Calculated properties

HfZrO4 (Pc), Y on Zr's site next to Y on Zr's site, polar orthorhombic phase, Hf and Zr in alternate (001) planes, charge -1, spin 1/2, about C1 symmetry; DD-PBE0 on HSE06 geometries (remark: this charge is never the stable one); total spin population on the Hf atoms -0.03 electrons; total spin population on the O atoms 1.04 electrons; total spin population on the Y atoms 0.00 electrons; total spin population on the Zr atoms -0.01 electrons